Simulation summary

formula; functional; result
Fm-3m MgSe(100) on F-43m InP(110), fit 2; r2SCAN+rVV10; "work of separation 0.357 J/m²; shortest distance across 2.64 Å; interface dipole -0.810 eV"
Ge dissolved in Ag at 400 K; DFT-r2SCAN; "free energy of segregation to grain boundaries -0.255 eV; segregation energy at the deepest site -0.431 eV; volume added per dissolved atom 0.09 Å³"
Cu2GeS3(010) (Cc)/CuGaS2(110) (I-42d) junction; r2SCAN+rVV10; "work of separation 1.36 J/m²; shortest distance across 2.26 Å; interface dipole 0.307 eV"
Si(100) (Fd-3m) covered by Bi2Se3O10(110) (C2/c), fit 2; r2SCAN+rVV10 with HSE06 band edges; "valence offset (film less substrate) -3.01 eV; conduction offset (film less substrate) 0.566 eV"